1. α-cristobalite SiO2(101) surface with 4.9 single silanol groups per nm², band of the Si-O stretch of O bonded to Hf and Si (one mode per cell) at the reacting site after the step O-H* + Hf(MeCp)2Me(OMe) → O-Hf(MeCp)2Me* + MeOH, simulation cell of 1.6 nm²: PBEsol (remark: such values missed their lab check in r2SCAN+rVV10; the product may have lower forms) harmonic wavenumber 1008 cm-1